Calculations on GaB3N3P (space group P3m1) with PBE+D3(BJ) yield an electron band mass of 0.47 m_0.